Computed values

When CH3C(O)CHC(CH2)O detachment on Co/Si-terminated CoSi(100) (Co(CH3C(O)CHC(CH2)O)(acac) → Co(acac) + CH3C(O)CHC(CH2)O, all species adsorbed) (acac: acetylacetonate) is calculated with r2SCAN+rVV10//rev-vdW-DF2 (remark: this method puts whole depositions too far uphill; the energy of spin polarization is rev-vdW-DF2's; the slab's lower magnetic state isn't used), the energy change of the surface reaction, each species adsorbed on its own is -0.60 eV. When the surface reaction CCH2OH_ads → CCHOH_ads + H_ads on single-crystal Ru(0001) is calculated with r2SCAN+rVV10//rev-vdW-DF2 (remark: not checked against measurements), the energy change of the surface reaction, each species adsorbed on its own is -0.45 eV. We ran r2SCAN+rVV10 on the reaction benzotriazole → C6H4N3* + H* (by C-H scission) on clean copper (111) surface (surface cell area 0.88 nm²) (remark: not checked against measurements) and found that its energy change of reaction from isolated reactants to adsorbed products is -0.78 eV. We ran rev-vdW-DF2//r2SCAN+rVV10 on the reaction Mo(MeCp)(CO)2(NO) → O* + C8H7MoNO2* (Mo(MeCp)(CO)2(NO) = dicarbonyl(methylcyclopentadienyl)(nitrosyl)molybdenum) at a full inhibitor layer of acetylacetone (enol) (bound by Hacac → C5H7O2* + ½ H2; 3.4 per nm²) on clean (100) surface of TiN (surface cell area 1.78 nm²) (remark: not checked against measurements; a product has no bond to the surface, and might desorb; its electronic state is in doubt) and found that its energy change of reaction from isolated reactants to adsorbed products is -0.77 eV.